Calculated properties

At the PBEsol level, neutral hydrogen at an interstitial site in blue gold (In<sub>2</sub>Au) (periodic cell with 24 atoms) shows a density of states within about 0.4 eV of the Fermi level of 0.304 states/eV per atom.